Cu3NbSeTe3 [R3m] / HSE06 hybrid DFT / calculated electronic band gap: 1.5 eV